1. O vacancy decorated with 2 F atoms near the amorphous HfO2/amorphous SiO2 interface, 2.7 Å into the amorphous HfO2 from interface 1: HSE06 (remark: one site in one model; this method missed its lab check) isotropic O-17 hyperfine coupling of the atom with the most spin (charge state +1) -57.9 MHz
2. interstitial O near the interface of amorphous HfO2 on monolayer MoS2, 0.1 Å into the monolayer MoS2 from interface 2, bonded to 3 Hf at charge +2, bonded to 3 Hf at charge -2: HSE06+D3(BJ) (remark: one site in one model; its depth differs with its charge; this method missed its lab check) isotropic O-17 hyperfine coupling of the atom with the most spin (charge state -1) -49.3 MHz
3. Al substituting for Ga near the a-Al2O3/a-InGaZnO4 interface, 2.2 Å into the amorphous InGaZnO4 from interface 1, at a site bonded to 5 O: HSE06 (remark: one site in one model; this method missed its lab check) isotropic O-17 hyperfine coupling of the atom with the most spin (charge state +1) -71.0 MHz
4. an In vacancy with added 2 H near the interface of amorphous HfO2 on amorphous In2O3, 3.0 Å into the amorphous In2O3 from interface 1: HSE06 (remark: one site in one model; this method missed its lab check) isotropic O-17 hyperfine coupling of the atom with the most spin (charge state 0) -62.0 MHz
5. Ga substituting for Al near the a-Al2O3/a-InGa3Zn2O8 interface, 5.1 Å into the amorphous Al2O3 from interface 1, at a site bonded to 6 O: HSE06 (remark: one site in one model; this method missed its lab check) isotropic O-17 hyperfine coupling of the atom with the most spin (charge state +1) -46.0 MHz
6. O_i point defect near the interface of a-ZrO2 on a-SiO2, 0.4 Å into the amorphous ZrO2 from interface 1, bonded to 1 O + 1 Zr at charge +2, bonded to 1 Si + 1 Zr at charge -2: HSE06 (remark: one site in one model; this method missed its lab check) isotropic O-17 hyperfine coupling of the atom with the most spin (charge state +1) -43.7 MHz
7. O_i point defect near the interface of a-Al2O3 on a-SiO2, 5.6 Å into the amorphous SiO2 from interface 1, bonded to 1 O + 1 Si at charge +1, bonded to 2 Si at charge -2: HSE06 (remark: one site in one model; this method missed its lab check) isotropic O-17 hyperfine coupling of the atom with the most spin (charge state +1) -60.5 MHz
8. Si on Hf's site near the interface of orthorhombic Hf0.5Zr0.5O2(100) on amorphous SiO2, 6.3 Å into the orthorhombic Hf0.5Zr0.5O2 from interface 1, at a site bonded to 7 O: HSE06 (remark: one site in one model; this method missed its lab check) isotropic O-17 hyperfine coupling of the atom with the most spin (charge state +1) -46.1 MHz